formula	space group	system	theory	remark	result
surface dissociation step AlH3Cl* + * → AlH2Cl* + H* on Al/Rh-terminated RhAl(110)	-	-	r2SCAN+rVV10//rev-vdW-DF2	the same calculation in rev-vdW-DF2 missed its lab check	Ea from the adsorbed reactant 0.06 eV
amorphous InGaZnO4 of low density (5.53 g/cm³)	-	In atom (bonded to 5 O; 3.69 Å from the defect) at interstitial H (charge +1; as a hydroxyl; nearest metals In at 2.6 Å, In at 2.6 Å, Zn at 2.8 Å, Ga at 3.0 Å and Ga at 3.0 Å)	HSE06 on r2SCAN geometries	such values missed their lab check, which had only other elements; a learned potential made the glass; the sign means little, as η is near 1	¹¹⁵In NQCC (C_Q) -269 MHz
amorphous indium zinc oxide with an atomic In:Zn ratio of 5:1	-	O atom (bonded to 2 In and 2 Zn; 3.80 Å from the defect) at an O vacancy (charge +2; the missing O was bonded to 3 In and 1 Zn; nearest metals Zn at 2.5 Å, In at 2.6 Å, In at 2.7 Å, In at 2.7 Å and In at 3.0 Å)	r2SCAN	such values missed their lab check; a learned potential made the glass	electric quadrupole coupling constant C_Q of the O-17 nucleus -3.19 MHz; quadrupolar asymmetry 0.59
CF4 adsorbed on H-terminated 4H-SiC(0001), with one H on each top Si atom	-	1.02 intact molecules per nm²	RPBE-D3//r2SCAN+rVV10	not checked against measurements	adsorption energy (negative if bound) -0.10 eV
amorphous Al2O3 with 7.2 OH per nm²	-	pinacolborane adsorbed, 1.11 nm² cell	r2SCAN+rVV10	not checked against measurements; includes a surface proton's move; one patch of a glass that a learned potential made; the slab has a lower form	energy change on adsorption of the intact molecule (negative if bound) -1.32 eV
amorphous SiO2 with a surface OH density of 4.1 nm⁻²	-	etch step (*O)SiF3 + HCOOH(g) → *OH + SiF3(OCHO)(g) (HCOOH breaking the last Si-O back bond; once the site has reacted with 2 HF), at the Si atom initially coordinated to three F at 1.56, 1.57 and 1.57 Å and one O at 1.60 Å, breaking the 1.60 Å bond, 1.45 nm² supercell	HSE06-D3(BJ)//r2SCAN+rVV10 with a CCSD(T) cluster correction	r2SCAN+rVV10 missed its lab check on barriers; a better way to the gas may need less; a higher saddle may lie on the way; one patch of a glass that a learned potential made; one site of one small amorphous model; the saddle covers only a later part of the step; the surface is metastable, as it has a lower form	effective activation energy Ea,eff (largest rise from any state to any subsequent state, desorption included) 1.20 eV
hexagonal Sc5Si3	P6_3/mcm, no. 193	crystal structure from r2SCAN	LAK + Boltzmann transport with a constant mean free path	the same calculation in r2SCAN missed its lab check	effective carrier density derived from the magnitude of the averaged Hall coefficient at 295 K 0.719 ×10²² cm⁻³; Hall-effect mobility at 295 K per nm of carrier mean free path 2.69 cm²/(V s)
Cu atom inserted into amorphous Si3N4	-	most stable site in each amorphous cell, cell-averaged	HSE06 on r2SCAN geometries	not checked against measurements; a learned potential made the glass; the guest binds to a flaw of the glass in some cells; an electronic state is unsure	(1+/2+) thermodynamic transition level above the valence band edge 0.32 eV
diamond cubic Si	Fd-3m, no. 227	substitutional Co, charge 0, spin 1/2, about C3v symmetry, nucleus: Si with 4 Si at 2.34 to 2.36 Å, 3.91 Å from the atom with the most spin, mean of 3 alike	PBEsol on HSE06 geometries	not fully relaxed; another electronic state than HSE06's; may be spin-contaminated	net unpaired spin inside the atomic Voronoi polyhedron 0.030 electrons
wurtzite Zn0.67Mg0.33O with Se on 8.33% of the anion sites	-	stress-free, one quasi-random Zn32Mg16O44Se4 cell, single domain	LDA	not checked against measurements	piezoelectric coefficient e33 1.41 C m⁻²; piezoelectric coefficient e31 -0.59 C m⁻²; piezoelectric coefficient e15 -0.47 C m⁻²; e31,eff of a substrate-clamped thin film -1.33 C m⁻²
tetragonal TaAs	I4_1md, no. 109	unsupported (100) film with a thickness of 1.21 nm, made, 7-atomic-layer-thick film	r2SCAN	magnetic here, unlike the bulk, perhaps spuriously	relaxed interlayer distance between layers 1 and 2 from the top 1.689 Å; relaxed interlayer distance between layers 2 and 3 from the top 1.758 Å; relaxed interlayer distance between layers 3 and 4 from the top 1.726 Å
Y(NH2)(g) + e⁻ → Y(g) + NH2⁻(g)	-	-	CCSD(T)//ωB97X-D3(BJ)	not checked against measurements; an atom's spin-orbit lowering may be too small	thermochemical threshold at 0 K 3.64 eV
adsorbate-free Ru (0001) facet	-	surface Ru atom (bonded to 9 Ru, and to O of the adsorbate; level with the adsorbate-free surface's top heavy atom) beside the adsorbed product of the step MoO2Cl* → MoO2* + Cl* (earlier: MoO2Cl2 dissociates at its bond to Cl), coverage = 0.99/nm2	PBEsol ΔSCF on r2SCAN+rVV10 geometries	its lab check passed, but had no case like this; the product may have lower forms	Fermi-referenced Ru 3d5/2 XPS binding energy calibrated to a single measured peak 280.02 eV; ruthenium 3d5/2 core-electron binding energy shift (ΔCEBE) from the same level in the substrate 0.02 eV
gas-phase dissociative electron attachment e⁻ + FeCpH(CO)2 → FeCpH(CO)⁻ + CO	-	-	PBE0-D3(BJ)//ωB97X-D3(BJ)	not checked against measurements	thermochemical threshold at 0 K 0.71 eV
ZrO2 (polar orthorhombic Pca2₁) doped with Al on 6.25% of the cation sublattice and charge-balanced by vacancies on 1.56% of O sites	-	(111) film with εxx = εyy = -1% in the film plane, one quasirandom Zr30Al2O63 supercell, monodomain, index 1 for the long axis, index 3 for the polarization direction relative to fluorite	r2SCAN+rVV10	the polar phase is strongly distorted; functionals disagree widely	clamped-ion term e33^(0) 0.54 C m⁻²; e33 − e33^(0), with e33^(0) the clamped-ion term -2.78 C m⁻²
ferroelectric Pca2_1 Hf0.5Zr0.5O2(001) film sandwiched between Ti-terminated TiN(111) electrodes under short-circuit conditions	-	8 cation planes thick, ordered alloy, rock-salt TiN strained to fit the film, abrupt single-domain model, polarization counted from cubic fluorite, polarized from bottom to top, with one O vacancy between cation planes 3 and 4 from the bottom, on a site that is threefold in the bulk, one per 79 Å², neutral cell	spin-polarized r2SCAN+rVV10 on geometries relaxed without spin	not checked against measurements; the film became distorted at an interface	E_f(vacancy) (vs. O2 at 0 K, uncorrected) 6.77 eV
orthorhombic NbPd2	Immm, no. 71	r2SCAN-optimized geometry with lattice parameters a < b < c	r2SCAN + Boltzmann transport with a constant mean free path	this method missed its lab check; the mean Hall coefficient's sign depends on the scattering that is assumed; the bands' parts of the mean Hall coefficient nearly cancel, so unequal scattering could change even its sign; so anisotropic that a polycrystal's value can lie far from the mean	ordinary RH at 295 K (H ∥ a, low-field limit, negative if electron-like) -0.400 ×10⁻¹⁰ m³/C; low-field Hall coefficient R0 for H ∥ b at T = 295 K -1.07 ×10⁻¹⁰ m³/C; weak-field ordinary Hall constant at 295 K for a c-axis field (positive if hole-like) 0.833 ×10⁻¹⁰ m³/C; orientationally averaged weak-field ordinary Hall coefficient at 295 K -0.214 ×10⁻¹⁰ m³/C
short-circuited Ir(001)/PbTiO3(001)/Ir(001) capacitor with a tetragonal P4mm film	-	17 cation planes thick, ending in PbO, fcc Ir strained to fit the film, abrupt single-domain model	PBEsol on r2SCAN+rVV10 geometries	the same calculation in r2SCAN+rVV10 missed its lab check; includes any change in the interface's bonding	n-type SBH difference between polarization states (away from minus toward the electrode) -0.17 eV
ferroelectric orthorhombic HfO2	-	Hf-site Cd	HSE06	the host's gap may be too narrow	(2-/0) thermodynamic transition level above the valence band edge 1.17 eV; (2-/0) thermodynamic transition level below the conduction band edge 4.90 eV
sinoite (Si2N2O)	-	H–O complex (H_i–O_N), charge -1, spin 1/2, about C1 symmetry, nucleus: N with 3 Si at 1.69 to 1.82 Å, 1.82 Å from the atom with the most spin	HSE06	this charge is never the stable one	¹⁴N isotropic hyperfine coupling constant 53.3 MHz; dipolar hyperfine coupling T of ¹⁴N (A∥ = A_iso + 2T) 4.31 MHz; ¹⁴N NQCC -2.12 MHz; η_EFG 0.16; net unpaired spin inside the atomic Voronoi polyhedron 0.108 electrons; s-orbital spin population in the atom's PAW sphere 0.017 electrons
gaseous AlMe2(GeH3)	-	name: (germyl)dimethylaluminium	r2SCAN-D4//ωB97X-D3(BJ)	not checked against measurements	ionization energy without geometry relaxation 8.89 eV; adiabatic ionization energy 8.14 eV; adiabatic electron affinity (AEA) 0.66 eV; anion VDE 1.39 eV
CH2CHCC* → CHCHCC* + H* on Mo(111)	-	-	harmonic transition-state theory on rev-vdW-DF2	this method missed its lab check on barriers	log₁₀ of the forward rate constant kf (s⁻¹) at 200 °C 7.4; log₁₀ of the forward rate constant kf (s⁻¹) at 300 °C 8.3; log₁₀ of the forward rate constant kf (s⁻¹) at 400 °C 9.0; log10 of the backward rate constant in site⁻¹ s⁻¹ at 300 °C and unit coverages 5.0
a single Co adatom at an A step (with a square microfacet) of Al(111)	-	-	transition-state theory on r2SCAN+rVV10	this method missed its lab check on barriers; the adatom is metastable, as it's lower once it enters or rearranges the surface; only a scale, as the barrier is under 3 kT	intralayer hop rate per path on the terrace, 250 °C 1.8e+11 s⁻¹; intralayer hop rate per path on the terrace, 400 °C 3.4e+11 s⁻¹
bare (111) face of copper	-	(cyclopentadienyl)tris(dimethylamido)hafnium adsorbed on a full inhibitor layer of HCOOH (bound by HCOOH → CHO2* + ½ H2; 6.7 per nm²), less one molecule per cell,, 1.48 nm² surface unit cell	rev-vdW-DF2//r2SCAN+rVV10	not checked against measurements; the inhibitors move aside, over an unknown barrier	energy change on adsorption of the intact molecule (negative if bound) -0.80 eV